hydroxylated α-Al₂O₃(0001) surface with 15.3 bridging OH groups per nm², band of the antisymmetric deformation of CH3 bonded to Si (6 modes per cell) at the reacting site before the step O-SiMe3* + Al2Me6 → O-Al2Me5* + SiMe4 (earlier: SiMe3(NMe2) binds at O-H and loses NMe2 as HNMe2), 1.4 nm² cell | PBEsol (remark: not checked against measurements) | out-of-plane IR intensity per cell 11 km/mol
hexagonal gallium mononitride, P–Ca defect pair (P(N)–Ca(Ga)), charge 0, spin 1/2, about C3v symmetry, nucleus: Ga with 4 N at 1.91 to 2.01 Å, 5.11 Å from the atom with the most spin, mean of 3 alike | PBEsol on HSE06 geometries (remark: the isotropic part lacks core polarization) | isotropic hf interaction constant a of ⁶⁹Ga -6.25 MHz | Ga-69 dipolar hyperfine constant A_dip (A∥ = A_iso + 2A_dip) 1.41 MHz